{"formula": "monoclinic HfO2", "case": "In_Hf–N_O center, charge -1, spin 1/2, on the O site with 3 Hf at a mean 2.08 Å, about C1 symmetry, nucleus: O with 4 Hf at 2.14 to 2.26 Å, 2.99 Å from the atom with the most spin", "xc": "DD-PBE0 on HSE06 geometries", "remark": "this charge is never the stable one; the sign means little, as η is near 1", "e²qQ/h for ¹⁷O [MHz]": -0.70}
{"formula": "non-crystalline Ga-Zn oxide of metal composition Ga:Zn = 2:1", "case": "Ga atom (bonded to 4 O; to 5 O without the defect; 2.42 Å from the defect) at an O vacancy (charge 0; the missing O was bonded to 2 Ga and 1 Zn; nearest metals Zn at 1.6 Å, Ga at 1.7 Å, Ga at 2.4 Å, Ga at 3.1 Å and Ga at 3.2 Å)", "xc": "HSE06 on r2SCAN geometries", "remark": "such values missed their lab check; a learned potential made the glass", "⁷¹Ga quadrupolar coupling constant C_Q [MHz]": 6.9}
{"formula": "ceria (CeO2)", "sg": "Fm-3m", "case": "Rh on Ce's site", "xc": "DD-RSH-CAM", "remark": "less sure for a partly filled d or f shell; r2SCAN misplaces the host's 4f levels", "transition level (+4/−1) above Ev [eV]": 2.06, "transition level (+4/−1) below Ec [eV]": 3.08, "double acceptor level (−1/−2) above Ev [eV]": 2.61, "double acceptor level (−1/−2) below Ec [eV]": 2.53, "triple acceptor level (−2/−3) above Ev [eV]": 3.51, "triple acceptor level (−2/−3) below Ec [eV]": 1.63}
{"formula": "antipolar Pbca Hf0.5Zr0.5O2 co-doped with 3.12% Sc on the cation sublattice and 1.56% F on the anion sublattice", "case": "fully relaxed, single Zr16Hf15ScO63F SQS", "xc": "r2SCAN+rVV10", "effective CN of Sc": 7.0, "mean bond length at Sc sites [angstrom]": 2.150, "effective CN of Hf": 6.9, "mean bond length at Hf sites [angstrom]": 2.134, "effective CN of Zr": 6.8, "mean bond length at Zr sites [angstrom]": 2.148}
{"formula": "bare θ-TaN(0001), ending in Ta", "case": "surface Ta atom (bonded to 3 N, and to O and Mo of the adsorbate; level with the adsorbate-free surface's top heavy atom; one of 2 alike) beside reacted MoO2Cl2 (split into ClMo (on Ta), 2 × O (on Ta) and Cl (on Ta)), θ = 1.12 nm⁻²", "xc": "r2SCAN ΔSCF on r2SCAN+rVV10 geometries", "remark": "its lab check passed, but had no case like this; the surface is metastable, as it has a lower form; its calibration, in a metal, may not carry over; other products may be lower", "Ta 4f7/2 BE (vs. EF, one-point calibration to experiment) [eV]": 22.73}
{"formula": "adsorbate-free InSb(110)", "case": "reaction Al(CH3)3(g) → Al(CH3)2* + CH3* (dissociative adsorption; Al(CH3)2 goes to the Sb atom and CH3 to the In atom) at two bonded surface atoms (bare In and bare Sb), lateral cell area of 1.80 nm²", "xc": "transition-state theory on rev-vdW-DF2//r2SCAN+rVV10", "remark": "r2SCAN+rVV10 missed its lab check on barriers", "log10(rate/s⁻¹) per free site from the gas at 1 Torr, 300 °C": 0.8, "log10(rate/s⁻¹) per free site from the gas at 1 Torr, 400 °C": 0.7, "log10(rate/s⁻¹) per free site from the gas at 1 Torr, 500 °C": 0.7, "log10(k/s⁻¹) from the adsorbed state at 300 °C": 9.0, "log10(k/s⁻¹) from the adsorbed state at 400 °C": 9.6, "log10(k/s⁻¹) from the adsorbed state at 500 °C": 10.0}
{"formula": "Si(111), with one Cl on each top Si atom", "case": "etch step (*Si)2SiCl2 → the surface without it + SiCl2(g) (SiCl2 leaving; once the site has reacted with 1 HCl), 1.15 nm² cell", "xc": "RPBE//r2SCAN+rVV10", "remark": "r2SCAN+rVV10 missed its lab check on barriers; includes the strain of a crowded layer", "backward barrier from the adsorbed product state [eV]": 0.94}
{"formula": "adsorbate-free Ni(111) surface", "case": "ordered monolayer of C6H6O (R-OH → RO* + ½ H2, R = phenyl), packing density 4.81 molecules/nm², 2 per supercell", "xc": "r2SCAN+rVV10 on rev-vdW-DF2 geometries", "remark": "not checked against measurements; uncertain by about 0.2 μB", "spin moment change Δms of the FM slab on coating [μB per molecule]": -0.1}
{"formula": "wurtzite AlN with Sr on 12.5% of the cation sites and Sn on 12.5% of the cation sites", "case": "stress-free, one quasi-random Al36Sr6Sn6N48 cell", "xc": "LDA", "remark": "the same calculation in HSE06 missed its lab check", "calculated E_gap (counting any defect levels) [eV]": 0.9}
{"formula": "clean (0001) surface of Co", "case": "reaction F* + SiF3* → SiF4 (ligand's removal by a reducing agent's fragment; following SiF4 → SiF3* + F*; the grafted Si is bonded to one Co of the surface), lateral cell area of 0.84 nm²", "xc": "transition-state theory on rev-vdW-DF2//r2SCAN+rVV10", "remark": "not checked against measurements", "log10 of the rate constant in s⁻¹ at 100 °C": 4.7, "log10 of the rate constant in s⁻¹ at 200 °C": 6.4, "log10 of the rate constant in s⁻¹ at 300 °C": 7.4, "log10 of the rate constant in s⁻¹ at 400 °C": 8.2}
{"formula": "a 5-atom Ti cluster on bare GaN(10-10)", "case": "lowest form found, unreacted with the surface", "xc": "r2SCAN+rVV10", "remark": "this method missed its lab check; the intact adatom is only metastable; rests on an intact structure that is metastable against reacting with the surface", "average adatom–adatom binding energy per atom of the cluster, isolated-adatom reference (positive = attractive) [eV]": -0.04}
{"formula": "reaction Ni(iPr-amd)2(g) + 2 Al(CH3)2Cl(g) + 1/2 H2(g) → NiAl(s) + Al(CH3)Cl2(g) + 2 CH3CH(CH3)NC(CH3)NC(CH3)CH3(g) + 3 CH4(g)", "case": "iPr-amd: N,N'-diisopropylacetamidinate", "xc": "r2SCAN+rVV10//rev-vdW-DF2", "remark": "this method missed its lab check, putting depositions too far uphill", "reaction energy (electronic) [eV]": -2.28, "reaction free energy at 200 °C with each gas at 1 bar [eV]": -4.01, "reaction free energy at 300 °C with each gas at 1 bar [eV]": -4.35, "reaction free energy at 400 °C with each gas at 1 bar [eV]": -4.69}
{"formula": "HCl adsorbed on Si-terminated PtSi(011) (axes b < a < c) carrying 6.3 preadsorbed Cl per nm²", "case": "lateral cell area: 1.58 nm²", "xc": "rev-vdW-DF2", "q_Bader(ads) [e]": -0.01, "adsorption-induced work function shift Δφ [eV]": 0.19, "wavenumber of the stiffest harmonic adsorbate mode [cm-1]": 2757}
{"formula": "tetragonal (P42/nmc) Hf0.5Zr0.5O2 with Ho on 6.25% of the cation sites and compensating vacancies on 1.56% of the O sites", "case": "stress-free, one quasi-random Hf15Zr15Ho2O63 cell", "xc": "HSE06 on r2SCAN+rVV10 geometries", "remark": "not checked against measurements; 4f levels left out", "calculated E_gap (counting any defect levels) [eV]": 5.8}
{"formula": "yttrium aluminum nitride YAl3N4", "sg": "Cm, no. 8", "case": "Li_Al center, ordered-alloy cell, site 2a, N coordination number 4, mean interatomic distance to these N atoms 1.95 Å", "xc": "HSE06", "remark": "this charge state isn't settled", "Li–N nearest-neighbour bond length for charge +2 [angstrom]": 1.95, "off-centre displacement of the Li atom at charge +2 [angstrom]": 0.77, "Li–N nearest-neighbour bond length for charge +1 [angstrom]": 2.01, "off-centre displacement of the Li atom at charge +1 [angstrom]": 0.55, "Li–N nearest-neighbour bond length for charge 0 [angstrom]": 1.95, "off-centre displacement of the Li atom at charge 0 [angstrom]": 0.47}
{"formula": "the reaction Hf(NH3)F3* → Hf(NH2)(HF)F2* on Hf/N-terminated HfN(100)", "xc": "harmonic transition-state theory on optB88-vdW//rev-vdW-DF2", "remark": "the same calculation in rev-vdW-DF2 missed its lab check on barriers", "base-10 logarithm of the forward reaction rate constant in s⁻¹ at 200 °C": -4.8, "base-10 logarithm of the forward reaction rate constant in s⁻¹ at 300 °C": -1.7, "base-10 logarithm of the forward reaction rate constant in s⁻¹ at 400 °C": 0.5, "log10 of the reverse rate coefficient in s⁻¹ at 300 °C": 12.1}
{"formula": "c-In2O3", "case": "diffusion of interstitial Cr, path: the lowest for long-range travel, charge +3", "xc": "PBEsol", "remark": "depends on the cell's size; a rival form or path lies close; the supercell may bias an open shell's anisotropy; not checked against measurements", "lowest eigenvalue of the saddle-point elastic dipole tensor relative to the orientation-averaged ground state (positive for lattice expansion) [eV]": -8.0, "second-largest eigenvalue of the migration dipole tensor P_sad − ⟨Pgs⟩, ground state averaged over its orientations, positive sign for dilation [eV]": 11.3, "maximum eigenvalue of the elastic dipole difference P_saddle − ⟨Pgs⟩, with ⟨ ⟩ the average over orientations (positive = expansive) [eV]": 15.9}
{"formula": "m-ZrO2", "case": "F_O–Nb_Zr center, charge 0, spin 1, on the O site with 3 Zr at a mean 2.09 Å, about C1 symmetry, nucleus: Nb with 6 O at 2.09 to 2.28 Å and 1 F at 2.22 Å, part of the defect and with the most spin", "xc": "PBEsol on HSE06 geometries", "remark": "not checked against measurements", "⁹³Nb quadrupolar coupling constant (CQ) [MHz]": -43.4}
{"formula": "Ag migration along the N-terminated Cu(111)/TiN(111) coincidence interface", "case": "commensurate 4:3 interface supercell, rotated 30°, TiN strained -2.4%/-2.4%", "xc": "PBEsol", "remark": "the same calculation in r2SCAN missed its lab check; an idealized interface", "activation energy for diffusion along [-101] (including any defect formation energy) [eV]": 1.29, "activation energy for diffusion along [1-21] (including any defect formation energy) [eV]": 1.29, "minimum activation energy over directions, referenced to bulk diffusion [eV]": -0.63, "lowest grain-boundary diffusion activation energy relative to bulk, including the segregation energy [eV]": -0.68}
{"formula": "hydroxylated α-Al2O3 (0001) with a bridging OH density of 15.3 nm⁻²", "case": "reaction O-Si(SiCl3)Cl2* + H2O → O-Si(SiCl3)Cl(OH)* + HCl (co-reactant's ligand exchange; following O-H* + Si2Cl6 → O-Si(SiCl3)Cl2* + HCl; the grafted Si is bonded to one O and two OH of the surface; SiCl3 = trichlorosilyl), lateral cell size 1.37 nm²", "xc": "r2SCAN+rVV10", "outward dipole moment change Δμ per cell after the reaction step, relative to the surface before it, excluding any gas-phase product [e Å]": 0.28}
{"formula": "Ge", "sg": "Fd-3m, no. 227", "case": "ordered alloy with Se substituting for 1 of 16 Ge atoms, cell formula Ge15Se, SG F-43m, charge 0, tensile axis [111], other σij = 0", "xc": "r2SCAN", "Ge-Se bond length (most elongated bond of this type) under a tensile strain of 12.5% [angstrom]": 3.103, "Ge-Se bond length (most elongated bond of this type) under a tensile strain of 15% [angstrom]": 3.243, "Ge-Se bond length (most elongated bond of this type) under a tensile strain of 16.2% [angstrom]": 3.322, "Ge-Se bond length (most elongated bond of this type) under a tensile strain of 17.5% [angstrom]": 3.408, "Ge-Se bond length (most elongated bond of this type) under a tensile strain of 20% [angstrom]": 3.606, "Ge-Se bond length (most elongated bond of this type) under a tensile strain of 22.5% [angstrom]": 3.867}
{"formula": "bare Cu2O(111)", "case": "reaction WF6 → WF5* + F* (dissociative adsorption), lateral cell size 1.24 nm²", "xc": "transition-state theory on HSE06-D3(BJ)//r2SCAN+rVV10", "remark": "r2SCAN+rVV10 missed its lab check on barriers; other bonds change too", "log10(k/s⁻¹) from the adsorbed state at 100 °C": 8.7, "log10(k/s⁻¹) from the adsorbed state at 200 °C": 9.6, "log10(k/s⁻¹) from the adsorbed state at 300 °C": 10.1, "log10(k/s⁻¹) from the adsorbed state at 400 °C": 10.5}
{"formula": "the second transition state in the aqueous cleavage of the Si-N bond of Si(CH3)(NH2)2-NHSiH3 (a cluster model of SiCN) by water (helped by NH3)", "case": "3 further explicit waters, etchant at 1 mol/L, associative path; at this point: H transfer", "xc": "ωB97M-V/SMD//B3LYP-D4", "Si-N Wiberg bond order (bond to the leaving group)": 0.73, "charge of the central Si in Knizia's intrinsic atomic orbital scheme [e]": 1.64, "intrinsic atomic orbital (IAO) charge of the departing nitrogen [e]": -1.17}
{"formula": "AlH2(dmap) adsorbed on Al-terminated Ni2Al3(10-11)", "case": "dmap: 1-dimethylamino-2-propoxide", "xc": "detailed balance with unit sticking on r2SCAN+rVV10//rev-vdW-DF2", "remark": "the same calculation in rev-vdW-DF2 missed its lab check on binding energies", "log10 of the desorption rate constant in s⁻¹ at 200 °C": -11.0, "log10 of the desorption rate constant in s⁻¹ at 300 °C": -5.8, "log10 of the desorption rate constant in s⁻¹ at 400 °C": -2.2}
{"formula": "Si-doped InGaZnO4 (R3m, 4% of Ga sites, 4.9×10²⁰ cm⁻³)", "case": "Ga and Zn ordered into separate layers, periodic impurities in the neutral charge state, lattice vectors from r2SCAN before doping, SOC off", "xc": "TASK on r2SCAN geometries", "remark": "not checked against measurements", "Fermi level position above the CBM [eV]": 0.716}
{"formula": "rocksalt MgO", "case": "Ga_Mg–H_i center, charge -1, spin 1/2, about C3v symmetry, nucleus: O with 6 Mg at 2.03 to 2.19 Å and 1 H at 2.09 Å, 3.7 Å from the atom with the most spin", "xc": "DD-PBE0 on HSE06 geometries", "remark": "this charge is never the stable one", "¹⁷O hyperfine coupling (Axx + Ayy + Azz)/3 [MHz]": -22.8, "anisotropic ¹⁷O hyperfine coupling constant b (A∥ = a + 2b) [MHz]": -3.68, "e²qQ/h for ¹⁷O [MHz]": 1.07, "N↑ − N↓ in the atom's Voronoi cell [electrons]": 0.021}
{"formula": "hafnium zirconium oxide HfZrO4", "sg": "Pc, no. 7", "case": "W_Hf–H_i center, polar orthorhombic phase, Hf and Zr in alternate (001) planes, charge 0, spin 1/2, about C1 symmetry, nucleus: O with 1 Hf at 2.10 Å, 1 H at 2.11 Å, 2 Zr at 2.15 to 2.26 Å and 1 W at 2.22 Å, 2.22 Å from the atom with the most spin", "xc": "PBEsol on HSE06 geometries", "¹⁷O hyperfine coupling (Axx + Ayy + Azz)/3 [MHz]": 3.76, "anisotropic ¹⁷O hyperfine coupling constant b (A∥ = a + 2b) [MHz]": -2.06, "e²qQ/h for ¹⁷O [MHz]": -3.43, "N↑ − N↓ in the atom's Voronoi cell [electrons]": 0.018}
{"formula": "SiH2(NHtBu)2 adsorbed on W(110), with half a layer of O in threefold hollows (2×1)", "case": "undissociated, 0.59 molecules/nm²", "xc": "vdW-DF2", "remark": "not checked against measurements; at best metastable, as a reacted form is lower in r2SCAN+rVV10", "E_ads (negative for stable adsorption) [eV]": -0.95}
{"formula": "BN", "sg": "F-43m, no. 216", "case": "Ti_B center, overall spin moment 1 μB when the defect charge is 0, 2 μB when it is -1", "xc": "r2SCAN", "remark": "this method missed its lab check", "acceptor level (0/−1) above Ev [eV]": 4.83, "acceptor level (0/−1) below Ec [eV]": 0.17}
{"formula": "(101) surface of α-cristobalite SiO2 with 4.9 Q³ silanols/nm²", "case": "band of the antisymmetric Ga-O stretch of OH bonded to Ga (one mode per cell) at the reacting site before the step Ga-O-H* + HfCl4 → Ga-O-HfCl3* + HCl (earlier: GaMe3 binds at O-H and loses Me as CH4, then H2O replaces the grafted group's Me with OH, releasing CH4 (twice)), A_cell = 1.6 nm²", "xc": "PBEsol", "remark": "another conformer than in r2SCAN+rVV10", "mean bond length ⟨r⟩ of the stretching bonds [angstrom]": 1.809}
{"formula": "CH2CH* → CH2C* + H* on Si/Ti-terminated Ti5Si3(0001)", "xc": "harmonic transition-state theory on r2SCAN+rVV10//rev-vdW-DF2", "remark": "the same calculation in rev-vdW-DF2 missed its lab check on barriers; run without spin, with rev-vdW-DF2's change with spin added; the program warned about an electronic state", "base-10 logarithm of the forward reaction rate constant in s⁻¹ at 200 °C": 5.1, "base-10 logarithm of the forward reaction rate constant in s⁻¹ at 300 °C": 6.6, "base-10 logarithm of the forward reaction rate constant in s⁻¹ at 400 °C": 7.6}
{"formula": "vanadium silicide VSi2", "sg": "P6222, no. 180", "case": "O_i center, most stable configuration, O chemical potential from H2O (reactant) and H2 (product)", "xc": "r2SCAN+rVV10 on rescaled r2SCAN geometries", "remark": "not checked against measurements", "energy of solution ΔE_sol (ZPE not included) [eV]": 2.58, "dissolution energy with r2SCAN zero-point correction [eV]": 2.38}